tetragonal FeGa₃ (P4₂/mnm) was studied in r2SCAN meta-GGA, where its closest Fe–Ga contact distance equals 2.33 Å.

Within r2SCAN meta-GGA, tetragonal Mo₂Ni₆Cu (P4₂/mnm) is found to have an Im ε_inter at ħω = 0.5 eV of 66, an Im ε_inter at ħω = 0.75 eV of 53, an Im ε_inter at ħω = 1 eV of 53, an Im ε_inter at ħω = 1.25 eV of 48, an Im ε_inter at ħω = 1.5 eV of 41 and an Im ε_inter at ħω = 2 eV of 43.